{"formula": "amorphous As31Ge7Se62", "xc": "r2SCAN+rVV10", "remark": "a learned potential made the glass", "high-frequency dielectric constant": 7.53, "static dielectric constant κ": 10.6}